Simulation summary

As2 Ba1 Ni1 Ti1 [I-4m2, No. 119], neutral Ni antisite on the Ti site, 25-atom supercell, elemental reference states | r²SCAN+rVV10 | defect formation energy 2.0 eV
ordered Ga0.75Al0.25P0.625As0.375 [Pm, No. 6], neutral missing Ga atom (site 3 of 6), 32-atom supercell, elemental reference states | DFT (LDA) (remark: doubtful: it includes the strain energy of another functional's geometry) | defect formation energy 3.5 eV